DFT results

YScAlN3 in No. 44 / DFT-LDA / crystallographic density Dx: 5.012 g/cm^3 / mean distance to the closest neighbouring atom: 2.138 Å / a-axis lattice constant: 3.120 Å / lattice constant b: 4.595 Å / c-axis length: 9.376 Å / Al-site bond length averaged over the 6 nearest neighbours: 2.173 Å
C (carbon) in No. 96 / r²SCAN / crystallographic density Dx: 3.547 g/cm^3 / mean distance to the closest neighbouring atom: 1.571 Å / a-axis lattice constant: 3.799 Å / c-axis length: 4.676 Å / minimum distance from C to any other atom: 1.571 Å; vs lab value: C (hexagonal diamond (lonsdaleite, 2H), P63/mmc): density 3.52 g/cm³ (theoretical density from lattice constants)
GeHfO4 in P321 / r²SCAN / crystallographic density Dx: 4.088 g/cm^3 / mean distance to the closest neighbouring atom: 1.817 Å / a-axis lattice constant: 5.413 Å / c-axis length: 10.09 Å / Hf-site bond length averaged over the 4 nearest neighbours: 1.930 Å
CaPt5 in No. 191 / GGA-PBE / crystallographic density Dx: 15.16 g/cm^3 / mean distance to the closest neighbouring atom: 2.766 Å / a-axis lattice constant: 5.385 Å / c-axis length: 4.428 Å / mean distance between the Pt site and its first-shell neighbors: 2.701 Å; vs lab value: a = 5.322, c = 4.368 Å (Cu5Ca type)
RuCo2Ni in P-6m2 / GGA-PBEsol / crystallographic density Dx: 10.25 g/cm^3 / mean distance to the closest neighbouring atom: 2.461 Å / a-axis lattice constant: 2.553 Å / c-axis length: 7.967 Å / Ru-site bond length averaged over the 12 nearest neighbours: 2.532 Å
Cd3HgTe2Se2 in No. 6 / GGA-PBEsol / crystallographic density Dx: 6.290 g/cm^3 / mean distance to the closest neighbouring atom: 2.688 Å / a-axis lattice constant: 7.303 Å / lattice constant b: 4.459 Å / c-axis length: 7.710 Å / conventional unit cell angle β: 90.01 degrees
Pd2Si (palladium silicide) in No. 58, under 15 GPa / r²SCAN / crystallographic density Dx: 10.18 g/cm^3 / mean distance to the closest neighbouring atom: 2.458 Å / min. Si–1NN distance: 2.458 Å / longest center-to-vertex distance in the Si coordination polyhedron: 2.458 Å / volume change: -12.57 %; vs lab value: Pd2Si (hexagonal) at ambient pressure: density 9.462 g/cm³ (large cell with 96 formula units, X-ray density)
HfGe2SiO8 in No. 143 / GGA-PBE / crystallographic density Dx: 3.333 g/cm^3 / mean distance to the closest neighbouring atom: 1.716 Å / a-axis lattice constant: 5.402 Å / c-axis length: 9.458 Å / Hf-site bond length averaged over the 4 nearest neighbours: 1.937 Å